DFT results

At the GGA-PBEsol level, the band of the rock of CH2 bonded to C and N (mixed with the rock of CH3 bonded to C; rock of CH3 bonded to N; the higher in wavenumber of 2 such; one mode per cell) at the reacting site after the step N-H* + Hf(NEtMe)4 → N-Hf(NEtMe)3* + HNEtMe on α-cristobalite SiO2(101) surface with 4.9 NH2/nm² (1.6 nm² surface cell) (remark: not checked against measurements; one of several forms of this termination; the product may have lower forms; rough, from few k-points) shows an infrared intensity (per cell, summed over both in-plane directions) of 6.3 km/mol.

According to GGA-PBEsol, the band of the antisymmetric As-Cl stretch of Cl bonded to As (one mode per cell) at the reacting site after the step AsCl3(g) → AsCl2* + Cl* (at the two atoms of one dimer (bare Si and bare Si)) on otherwise Cl-covered Si(001)-2×1 (2.4 nm² cell) (remark: not checked against measurements; the product may have lower forms) has an infrared intensity (per cell, field normal to the surface) of 0.6 km/mol.

According to GGA-PBEsol, the band of the N-H stretch of weakly hydrogen-bonded NH bonded to two Si (one mode per cell) at the reacting site before the step N-HfCl3* + NH3 → N-HfCl2(NH2)* + HCl (earlier: HfCl4 binds at N-H and loses Cl as HCl) on (0001) surface of β-Si3N4 bearing 6.0 NH2 and 6.0 NH per square nanometer (1.5 nm² surface cell) (remark: not checked against measurements; rough, from few k-points) has an infrared intensity (per cell, summed over both in-plane directions) of 350 km/mol.

According to GGA-PBEsol, the band of the bend of OH bonded to two Hf (mixed with the Hf-O stretch of OH bonded to two Hf; the 4th highest in wavenumber of 5 such; one mode per cell) at the reacting site after the step O-H* + HfCl4 → O-HfCl3* + HCl on HfO2(-111) (monoclinic, hydroxylated, terminal OH 2.3/nm², bridging OH 2.3/nm²) (1.3 nm² surface cell) (remark: not checked against measurements; the product may have lower forms; less sure, as it couples to atoms that were held; rough, from few k-points) has an infrared intensity (per cell, summed over both in-plane directions) of 84 km/mol.

According to GGA-PBEsol, the band of the C-H stretch of CH3 bonded to N (the 2nd highest in wavenumber of 3 such; 2 modes per cell) at the reacting site after the step SiMe3(NMe2) → SiMe3* + NMe2* on bare α-Al2O3(0001) (1.4 nm² cell) (remark: not checked against measurements; the product may have lower forms) has an infrared intensity (per cell, field normal to the surface) of 94 km/mol.

According to GGA-PBEsol, the band of the Mo-N stretch of NH bonded to Al and Mo (mixed with the Al-N stretch of NH bonded to Al and Mo; bend of NH bonded to Al and Mo; one mode per cell) at the reacting site after the step N-H* + MoO2Cl2 → N-MoO2Cl* + HCl on NH2/H-terminated AlN(10-10) (one NH2 on each surface Al, one H on each surface N) (0.9 nm² surface cell) (remark: not checked against measurements; the product may have lower forms; rough, from few k-points) has an infrared intensity (per cell, summed over both in-plane directions) of 190 km/mol.